DFT results

[r²SCAN+D3(BJ)] NbZr3Se5Te3 in P3m1, on the lattice of NbMo3Se5Te3: nearest-neighbor distance averaged over all atoms = 2.668 Å, average distance from the Zr site to its 6 nearest neighbors = 2.717 Å